compound & space group & functional & calculated density [g cm⁻³] & measured \\
\hline
CoO2H & Pnnm, No. 58 & PBEsol & 5.69 & CoO2H (R-3m): density = 4.6 g/cm³ \\